DFT results

Q: What does r²SCAN give for BaNiCuGe [#160]?
A: The average net Bader charge per Ba atom is 1.19 e, the average net Bader charge per Ni atom is -0.35 e, the average net Bader charge per Cu atom is -0.26 e and the average net Bader charge per Ge atom is -0.58 e.

Q: What does r²SCAN+rVV10 give for Ca$_{5}$As$_{3}$ [#193]?
A: The average net Bader charge per Ca atom is 1.34 e and the average net Bader charge per As atom is -2.12 e.

Q: What does r²SCAN+rVV10 give for Rb$_{4}$LuSbCl$_{12}$ [#123]?
A: The average net Bader charge per Rb atom is 0.88 e, the average net Bader charge per Lu atom is 2.11 e, the average net Bader charge per Sb atom is 2.33 e and the average net Bader charge per Cl atom is -0.66 e.

Task: estimate the r²SCAN result for ilmenite-type LiTaO$_{3}$ [#148].
Answer: average net Bader charge per Li atom 0.92 e, average net Bader charge per Ta atom 2.96 e and average net Bader charge per O atom -1.29 e

Task: estimate the r²SCAN+rVV10 result for C$_{16}$H$_{14}$CuN$_{8}$ [#14].
Answer: average net Bader charge per Cu atom 1.11 e, average net Bader charge per C atom 0.38 e, average net Bader charge per N atom -1.04 e and average net Bader charge per H atom 0.08 e

Q: What does r²SCAN give for PtAu2 [I4/mmm]?
A: The average net Bader charge per Pt atom is -0.07 e and the average net Bader charge per Au atom is 0.04 e.

Q: What does r²SCAN+rVV10 give for KP [#19]?
A: The average net Bader charge per K atom is 0.76 e and the average net Bader charge per P atom is -0.76 e.

Task: estimate the r²SCAN+U result for Sr4MnRuO8 [P4/mmm].
Answer: average net Bader charge per Sr atom 1.59 e, average net Bader charge per Mn atom 1.94 e, average net Bader charge per Ru atom 1.90 e and average net Bader charge per O atom -1.28 e

Q: What does r²SCAN+rVV10 give for Bi$_{3}$Se$_{3}$S [#11]?
A: The average net Bader charge per Bi atom is 1.06 e, the average net Bader charge per Se atom is -0.75 e and the average net Bader charge per S atom is -0.93 e.

Q: What does r²SCAN give for SrRuO$_{3}$ [#62]?
A: The average net Bader charge per Sr atom is 1.63 e, the average net Bader charge per Ru atom is 1.84 e and the average net Bader charge per O atom is -1.16 e.

Q: What does r²SCAN give for Ti$_{3}$Pd$_{2}$Cu [#65]?
A: The average net Bader charge per Ti atom is 1.18 e, the average net Bader charge per Pd atom is -1.35 e and the average net Bader charge per Cu atom is -0.83 e.

Q: What does r²SCAN give for NaPr$_{2}$(SO$_{4}$)$_{2}$F$_{3}$ [#15]?
A: The average net Bader charge per Na atom is 0.91 e, the average net Bader charge per Pr atom is 2.43 e, the average net Bader charge per S atom is 4.11 e, the average net Bader charge per O atom is -1.44 e and the average net Bader charge per F atom is -0.82 e.

Q: What does r²SCAN give for Li2AgP2O7 [C2/c]?
A: The average net Bader charge per Li atom is 0.91 e, the average net Bader charge per Ag atom is 1.09 e, the average net Bader charge per P atom is 3.87 e and the average net Bader charge per O atom is -1.52 e.

Task: estimate the r²SCAN result for Ca$_{4}$TiN$_{4}$ [#2].
Answer: average net Bader charge per Ca atom 1.43 e, average net Bader charge per Ti atom 1.91 e and average net Bader charge per N atom -1.90 e

Task: estimate the r²SCAN+rVV10 result for CdIBr$_{2}$ [#2].
Answer: average net Bader charge per Cd atom 1.08 e, average net Bader charge per I atom 0.01 e and average net Bader charge per Br atom -0.54 e

Q: What does r²SCAN+rVV10 give for monoclinic K3Sr2US6 [C2/m, monoclinic]?
A: The average net Bader charge per K atom is 0.81 e, the average net Bader charge per Sr atom is 1.52 e, the average net Bader charge per U atom is 2.21 e and the average net Bader charge per S atom is -1.28 e.

Task: estimate the r²SCAN result for Ba$_{2}$Pt$_{6}$GaSb [#12].
Answer: average net Bader charge per Ba atom 1.39 e, average net Bader charge per Pt atom -0.66 e, average net Bader charge per Ga atom 0.65 e and average net Bader charge per Sb atom 0.55 e

Task: estimate the r²SCAN result for Pd$_{13}$As$_{2}$ [#2].
Answer: average net Bader charge per Pd atom -0.05 e and average net Bader charge per As atom 0.33 e

Q: What does r²SCAN give for Mg$_{3}$AgGa$_{2}$ [#123]?
A: The average net Bader charge per Mg atom is 1.55 e, the average net Bader charge per Ag atom is -1.62 e and the average net Bader charge per Ga atom is -1.52 e.

Task: estimate the r²SCAN result for Sc$_{6}$Fe$_{2}$Rh [#71].
Answer: average net Bader charge per Sc atom 1.14 e, average net Bader charge per Fe atom -1.92 e and average net Bader charge per Rh atom -3.01 e

Q: What does r²SCAN give for Ti$_{5}$Sb [#189]?
A: The average net Bader charge per Ti atom is 0.35 e and the average net Bader charge per Sb atom is -1.75 e.

Q: What does r²SCAN+U give for LiV2F6 [P42/mnm]?
A: The average net Bader charge per Li atom is 0.92 e, the average net Bader charge per V atom is 1.90 e and the average net Bader charge per F atom is -0.79 e.

Q: What does r²SCAN give for HfPt$_{2}$Cu [#139]?
A: The average net Bader charge per Hf atom is 1.91 e, the average net Bader charge per Pt atom is -0.98 e and the average net Bader charge per Cu atom is 0.05 e.

Q: What does r²SCAN give for Sr$_{4}$AgSn$_{8}$ [#25]?
A: The average net Bader charge per Sr atom is 1.38 e, the average net Bader charge per Ag atom is -0.64 e and the average net Bader charge per Sn atom is -0.61 e.